GGA-PBEsol predicts that the P21/c monoclinic phase of ZrO2 with Sc dopants at 6.25% of cation sites and charge-neutralizing O vacancies at 1.56% of sites (lattice-matched to the polar phase's (001) plane under -2% biaxial strain, own minimum-energy orientation, cation disorder from a single Zr30Sc2O63 SQS) (remark: not checked against measurements) has a ΔE relative to the polar Pca2_1 film of -39.3 meV per formula unit.
r2SCAN+rVV10 gives Ce-alloyed polar Pca2₁ HfO2 with Ce on 6.25% of cation sites (lattice-matched to the polar phase's (001) plane under 0% biaxial strain, own minimum-energy orientation, cation disorder from a single Hf30Ce2O64 SQS) (remark: not checked against measurements) a ΔE relative to the polar Pca2_1 film of 0.0 meV per formula unit.
HSE06 on r2SCAN+rVV10 geometries gives the polar Pca2₁ phase of HfO2 with 6.25 cat.% Al and compensating vacancies on 1.56% of O sites (lattice-matched to the polar phase's (111) plane under -2% biaxial strain, own minimum-energy orientation, cation disorder from a single Hf30Al2O63 SQS) (remark: not checked against measurements; the polar phase is strongly distorted; the best-oriented polar phase is strongly distorted) a ΔE relative to the polar Pca2_1 film of 0.0 meV per formula unit.
r²SCAN predicts that Ti-alloyed polar Pca2₁ Hf0.5Zr0.5O2 with Ti on 6.25% of cation sites (lattice-matched to the polar phase's (111) plane under +2% biaxial strain, own minimum-energy orientation, cation disorder from a single Hf15Zr15Ti2O64 SQS) (remark: not checked against measurements) has a ΔE relative to the polar Pca2_1 film of 0.0 meV per formula unit.
DFT-LDA gives the polar Pca2₁ phase of ZrO2 with 3.12 cat.% Mg and compensating vacancies on 1.56% of O sites (lattice-matched to the polar phase's (111) plane under -3% biaxial strain, own minimum-energy orientation, cation disorder from a single Zr31MgO63 SQS) (remark: not checked against measurements) a ΔE relative to the polar Pca2_1 film of -0.1 meV per formula unit.
HSE06 on r2SCAN+rVV10 geometries gives antipolar o-ZrO2 (Pbca) with 3.12% Ca cation substitution compensated by 1.56% vacancies on the O sublattice (lattice-matched to the polar phase's (001) plane under -1% biaxial strain, own minimum-energy orientation, cation disorder from a single Zr31CaO63 SQS) (remark: not checked against measurements) a ΔE relative to the polar Pca2_1 film of -11.5 meV per formula unit.
r²SCAN gives tetragonal (P42/nmc) ZrO2 (clamped to the polar phase's (111) plane at -3% biaxial strain, in its own lowest orientation) (remark: the same calculation in r2SCAN+rVV10 missed its lab check; the tetragonal cell is distorted, and is tetragonal only on average) a ΔE relative to the polar Pca2_1 film of -43.3 meV per formula unit.
r²SCAN predicts that the polar o-phase of Hf0.5Zr0.5O2 (Pca2₁) (lattice-matched to the polar phase's (001) plane under +2% biaxial strain, own minimum-energy orientation, cation disorder from a single Hf16Zr16O64 SQS) (remark: not checked against measurements) has a ΔE relative to the polar Pca2_1 film of -12.3 meV per formula unit.
HSE06 on r2SCAN+rVV10 geometries gives charge-compensated Y-doped tetragonal Hf0.5Zr0.5O2 (P42/nmc) with Y on 6.25% of cation sites and vacancies on 1.56% of O sites (lattice-matched to the polar phase's (111) plane under -2% biaxial strain, own minimum-energy orientation, cation disorder from a single Hf15Zr15Y2O63 SQS) (remark: the same calculation in r2SCAN+rVV10 missed its lab check; the tetragonal cell is distorted, and is tetragonal only on average) a ΔE relative to the polar Pca2_1 film of -3.7 meV per formula unit.
r2SCAN+rVV10 predicts that charge-compensated Ca-doped tetragonal Hf0.5Zr0.5O2 (P42/nmc) with Ca on 3.12% of cation sites and vacancies on 1.56% of O sites (lattice-matched to the polar phase's (111) plane under -2% biaxial strain, own minimum-energy orientation, cation disorder from a single Zr16Hf15CaO63 SQS) (remark: this method missed its lab check; the tetragonal cell is distorted, and is tetragonal only on average) has a ΔE relative to the polar Pca2_1 film of 13.4 meV per formula unit.
HSE06 on r2SCAN+rVV10 geometries gives antipolar o-ZrO2 (Pbca) with 3.12% Ba cation substitution compensated by 1.56% vacancies on the O sublattice (lattice-matched to the polar phase's (111) plane under +2% biaxial strain, own minimum-energy orientation, cation disorder from a single Zr31BaO63 SQS) (remark: not checked against measurements) a ΔE relative to the polar Pca2_1 film of 3.2 meV per formula unit.
DFT-LDA predicts that the polar Pca2₁ phase of Hf0.5Zr0.5O2 with 6.25 cat.% Gd and compensating vacancies on 1.56% of O sites (lattice-matched to the polar phase's (111) plane under +3% biaxial strain, own minimum-energy orientation, cation disorder from a single Hf15Zr15Gd2O63 SQS) (remark: not checked against measurements) has a ΔE relative to the polar Pca2_1 film of 0.0 meV per formula unit.
DFT-LDA gives antipolar o-HfO2 (Pbca) with 3.12% Mg cation substitution compensated by 1.56% vacancies on the O sublattice (lattice-matched to the polar phase's (111) plane under +3% biaxial strain, own minimum-energy orientation, cation disorder from a single Hf31MgO63 SQS) (remark: not checked against measurements) a ΔE relative to the polar Pca2_1 film of 2.5 meV per formula unit.
r2SCAN+rVV10 gives Ce-alloyed polar Pca2₁ ZrO2 with Ce on 6.25% of cation sites (lattice-matched to the polar phase's (111) plane under +3% biaxial strain, own minimum-energy orientation, cation disorder from a single Zr30Ce2O64 SQS) (remark: not checked against measurements) a ΔE relative to the polar Pca2_1 film of 0.0 meV per formula unit.
GGA-PBEsol gives monoclinic P21/c ZrO2 doped with 6.25% Si on the cation sites (lattice-matched to the polar phase's (001) plane under -3% biaxial strain, own minimum-energy orientation, cation disorder from a single Zr30Si2O64 SQS) (remark: not checked against measurements) a ΔE relative to the polar Pca2_1 film of -46.5 meV per formula unit.
GGA-PBEsol predicts that the polar Pca2₁ phase of HfO2 with 3.12 cat.% Ba and compensating vacancies on 1.56% of O sites (lattice-matched to the polar phase's (001) plane under -3% biaxial strain, own minimum-energy orientation, cation disorder from a single Hf31BaO63 SQS) (remark: not checked against measurements) has a ΔE relative to the polar Pca2_1 film of -59.7 meV per formula unit.
HSE06 on r2SCAN+rVV10 geometries gives charge-compensated Y-doped tetragonal ZrO2 (P42/nmc) with Y on 6.25% of cation sites and vacancies on 1.56% of O sites (lattice-matched to the polar phase's (001) plane under -3% biaxial strain, own minimum-energy orientation, cation disorder from a single Zr30Y2O63 SQS) (remark: the same calculation in r2SCAN+rVV10 missed its lab check) a ΔE relative to the polar Pca2_1 film of -29.0 meV per formula unit.
r²SCAN gives monoclinic (P21/c) ZrO2 with Ti on 6.25% of the cation sites (clamped to the polar phase's (001) plane at -1% biaxial strain, in its own lowest orientation, one quasi-random Zr30Ti2O64 cell) (remark: not checked against measurements) a ΔE relative to the polar Pca2_1 film of -44.3 meV per formula unit.
r²SCAN predicts that polar orthorhombic (Pca21) HfO2 with Ti on 6.25% of the cation sites (clamped to the polar phase's (001) plane at -2% biaxial strain, in its own lowest orientation, one quasi-random Hf30Ti2O64 cell) (remark: not checked against measurements) has a ΔE relative to the polar Pca2_1 film of -18.5 meV per formula unit.
r²SCAN predicts that antipolar orthorhombic Pbca HfO2 (film constrained in plane to the (011) net of the polar phase, biaxially strained by 0%, in its own energetically favored orientation) (remark: not checked against measurements) has a ΔE relative to the polar Pca2_1 film of -15.3 meV per formula unit.
r2SCAN+rVV10 gives P42/nmc tetragonal Hf0.5Zr0.5O2 containing 6.25% cerium on the metal sites (lattice-matched to the polar phase's (111) plane under +2% biaxial strain, own minimum-energy orientation, cation disorder from a single Hf15Zr15Ce2O64 SQS) (remark: this method missed its lab check; the tetragonal cell is distorted, and is tetragonal only on average) a ΔE relative to the polar Pca2_1 film of 20.7 meV per formula unit.
DFT-LDA predicts that antipolar o-ZrO2 (Pbca) with 6.25% Al cation substitution compensated by 1.56% vacancies on the O sublattice (lattice-matched to the polar phase's (111) plane under -1% biaxial strain, own minimum-energy orientation, cation disorder from a single Zr30Al2O63 SQS) (remark: not checked against measurements; the polar phase is strongly distorted) has a ΔE relative to the polar Pca2_1 film of -0.7 meV per formula unit.
HSE06 on r2SCAN+rVV10 geometries gives antipolar o-Hf0.5Zr0.5O2 (Pbca) with 6.25% La cation substitution compensated by 1.56% vacancies on the O sublattice (lattice-matched to the polar phase's (001) plane under +1% biaxial strain, own minimum-energy orientation, cation disorder from a single Hf15Zr15La2O63 SQS) (remark: not checked against measurements) a ΔE relative to the polar Pca2_1 film of -3.9 meV per formula unit.
GGA-PBEsol predicts that Si-doped antipolar orthorhombic Pbca HfO2 with 6.25% of the cation sites occupied by Si (lattice-matched to the polar phase's (111) plane under -2% biaxial strain, own minimum-energy orientation, cation disorder from a single Hf30Si2O64 SQS) (remark: not checked against measurements) has a ΔE relative to the polar Pca2_1 film of 0.1 meV per formula unit.
GGA-PBEsol gives charge-compensated Sc-doped tetragonal Hf0.5Zr0.5O2 (P42/nmc) with Sc on 6.25% of cation sites and vacancies on 1.56% of O sites (lattice-matched to the polar phase's (111) plane under -3% biaxial strain, own minimum-energy orientation, cation disorder from a single Hf15Zr15Sc2O63 SQS) (remark: the same calculation in r2SCAN+rVV10 missed its lab check; the tetragonal cell is distorted, and is tetragonal only on average) a ΔE relative to the polar Pca2_1 film of -34.1 meV per formula unit.
HSE06 on r2SCAN+rVV10 geometries predicts that tetragonal (P42/nmc) HfO2 with Ca on 3.12% of the cation sites and compensating vacancies on 1.56% of the O sites (clamped to the polar phase's (111) plane at -1% biaxial strain, in its own lowest orientation, one quasi-random Hf31CaO63 cell) (remark: the same calculation in r2SCAN+rVV10 missed its lab check; the tetragonal cell is distorted, and is tetragonal only on average) has a ΔE relative to the polar Pca2_1 film of 38.3 meV per formula unit.
GGA-PBEsol predicts that P42/nmc tetragonal ZrO2 containing 6.25% germanium on the metal sites (lattice-matched to the polar phase's (111) plane under +1% biaxial strain, own minimum-energy orientation, cation disorder from a single Zr30Ge2O64 SQS) (remark: the same calculation in r2SCAN+rVV10 missed its lab check) has a ΔE relative to the polar Pca2_1 film of -11.2 meV per formula unit.
r²SCAN gives charge-compensated Al-doped tetragonal Hf0.5Zr0.5O2 (P42/nmc) with Al on 6.25% of cation sites and vacancies on 1.56% of O sites (lattice-matched to the polar phase's (111) plane under 0% biaxial strain, own minimum-energy orientation, cation disorder from a single Hf15Zr15Al2O63 SQS) (remark: the same calculation in r2SCAN+rVV10 missed its lab check; the tetragonal cell is distorted, and is tetragonal only on average) a ΔE relative to the polar Pca2_1 film of 15.4 meV per formula unit.
r2SCAN+rVV10 predicts that the P21/c monoclinic phase of HfO2 with Sr dopants at 3.12% of cation sites and charge-neutralizing O vacancies at 1.56% of sites (lattice-matched to the polar phase's (111) plane under +1% biaxial strain, own minimum-energy orientation, cation disorder from a single Hf31SrO63 SQS) (remark: not checked against measurements) has a ΔE relative to the polar Pca2_1 film of 30.4 meV per formula unit.
r2SCAN+rVV10 predicts that Ge-doped antipolar orthorhombic Pbca Hf0.5Zr0.5O2 with 6.25% of the cation sites occupied by Ge (lattice-matched to the polar phase's (111) plane under +1% biaxial strain, own minimum-energy orientation, cation disorder from a single Hf15Zr15Ge2O64 SQS) (remark: not checked against measurements) has a ΔE relative to the polar Pca2_1 film of 26.9 meV per formula unit.
DFT-LDA predicts that tetragonal (P42/nmc) Hf0.5Zr0.5O2 with Mg on 3.12% of the cation sites and compensating vacancies on 1.56% of the O sites (clamped to the polar phase's (001) plane at 0% biaxial strain, in its own lowest orientation, one quasi-random Zr16Hf15MgO63 cell) (remark: the same calculation in r2SCAN+rVV10 missed its lab check) has a ΔE relative to the polar Pca2_1 film of 33.6 meV per formula unit.